With r2SCAN meta-GGA, we obtain for the (101̄1) surface plane of Ta₆Al₇ (R3̄m, No. 166) (thickness t = 4.4 Å) a work function of 4.15 eV. With GGA-PBEsol, we obtain for the (110) surface plane of Co₃In₂O₈ (C2/m, No. 12) (thickness t = 9.9 Å) a work function of 5.31 eV.